First-principles data

Cs2LaIO6 [No. 225]; HSE; magnetic moment 0.00 μ_B/atom
HgTaO3 [No. 12]; HSE; magnetic moment 0.00 μ_B/atom
Sm2HgGe2 [No. 127]; r²SCAN (remark: 4f moments left out); magnetic moment 0.00 μ_B/atom
LiCoP [No. 129]; r²SCAN (remark: the magnetic order is undecided); magnetic moment 0.14 μ_B/atom
ordered Mg0.5Zn0.5O [No. 141]; GGA-PBE; magnetic moment 0.00 μ_B/atom
Ra2H3Br [No. 164]; r²SCAN; magnetic moment 0.00 μ_B/atom
Na5AgBi2 [No. 187]; r²SCAN; magnetic moment 0.00 μ_B/atom
Zr3Pd4As4 [I-42m]; r2SCAN+rVV10; magnetic moment 0.00 μ_B/atom